Calculated properties

[DFT (PBEsol)] TiGe₂ (titanium digermanide), (0001) slab, about 11 Å thick, with V for the outermost Ti: average nearest-neighbor distance = 2.597 Å, distance between the outermost atomic planes = 9.129 Å, substituent–host NN distance in the slab = 2.495 Å
[r2SCAN meta-GGA] perovskite rubidium copper trifluoride (100) surface (I4/mcm, tetragonal), 8.8 Å film: average nearest-neighbor distance = 2.052 Å, distance between the top and bottom atomic planes of the slab = 8.343 Å, shortest interatomic contact = 1.807 Å
[r2SCAN meta-GGA] monoclinic Ti₂NbC (110) surface (C2/m, monoclinic), 10.3 Å film: average nearest-neighbor distance = 2.185 Å, distance between the top and bottom atomic planes of the slab = 9.541 Å, shortest interatomic contact = 2.020 Å
[HSE06 hybrid DFT] monoclinic GaTaO₄ (gallium tantalate) (C2/m, monoclinic), (100) slab, 6.0 Å film: average nearest-neighbor distance = 1.862 Å, distance between the top and bottom atomic planes of the slab = 5.928 Å, shortest interatomic contact = 1.748 Å
[r2SCAN meta-GGA] monoclinic TiCoNi₄Al₄ (010) surface (Cm, monoclinic), 4.1 Å film: average nearest-neighbor distance = 2.428 Å, distance between the top and bottom atomic planes of the slab = 2.342 Å, shortest interatomic contact = 2.413 Å
[HSE06 hybrid DFT] orthorhombic Sc₂Se₃ (scandium(III) selenide) (Fddd, orthorhombic), (010) slab, 10.7 Å film: average nearest-neighbor distance = 2.633 Å, distance between the top and bottom atomic planes of the slab = 8.908 Å, shortest interatomic contact = 2.592 Å
[r2SCAN meta-GGA] orthorhombic V₂TiMoO₈ (100) surface (Cmm2, orthorhombic), 9.7 Å film: average nearest-neighbor distance = 1.852 Å, distance between the top and bottom atomic planes of the slab = 9.003 Å, shortest interatomic contact = 1.659 Å
[HSE06 hybrid DFT] beta-bismuth ferrite (100) surface, 5.5 Å film (remark: not the ground state): average nearest-neighbor distance = 1.974 Å, distance between the top and bottom atomic planes of the slab = 4.607 Å, shortest interatomic contact = 1.862 Å
[DFT (PBEsol)] orthorhombic MnFe₂Ga (010) surface (Immm, orthorhombic), 6.0 Å film: average nearest-neighbor distance = 2.411 Å, distance between the top and bottom atomic planes of the slab = 4.327 Å, shortest interatomic contact = 2.345 Å
[r2SCAN meta-GGA] hexagonal Zr₃MnAl₃Si₂ (101̄0) surface (P6̄2m, hexagonal), 11.4 Å film: average nearest-neighbor distance = 2.565 Å, distance between the top and bottom atomic planes of the slab = 9.989 Å, shortest interatomic contact = 2.494 Å
[r2SCAN meta-GGA] tetragonal Ta₃Cr (110) surface (P4/mmm, tetragonal), 6.7 Å film: average nearest-neighbor distance = 2.668 Å, distance between the top and bottom atomic planes of the slab = 4.420 Å, shortest interatomic contact = 2.589 Å
[HSE06+D3] HfSn2Se6 (P-31m), sheet, 2 layers: average nearest-neighbor distance = 2.692 Å, distance between the outermost atomic planes = 9.584 Å, average interlayer spacing = 6.456 Å
[DFT (PBEsol)] Sc₂Zn₂Sn, (100) slab, about 10 Å thick (on the ordered crystal's own axes), with Lu for the outermost Sc: average nearest-neighbor distance = 2.674 Å, distance between the outermost atomic planes = 9.022 Å, substituent–host NN distance in the slab = 2.877 Å
[HSE06 hybrid DFT] AgGaS2 (Pna21), (010) surface, 11.9 Å film: average nearest-neighbor distance = 2.315 Å, distance between the top and bottom atomic planes of the slab = 11.01 Å, shortest interatomic contact = 2.145 Å
[r2SCAN meta-GGA] BaAg3Sn (I4mm), (100) surface, 7.4 Å film: average nearest-neighbor distance = 2.880 Å, distance between the top and bottom atomic planes of the slab = 5.317 Å, shortest interatomic contact = 2.693 Å
[r2SCAN meta-GGA] monoclinic Nb₂NiAs (010) surface (P2₁/m, monoclinic), 7.2 Å film: average nearest-neighbor distance = 2.439 Å, distance between the top and bottom atomic planes of the slab = 5.840 Å, shortest interatomic contact = 2.271 Å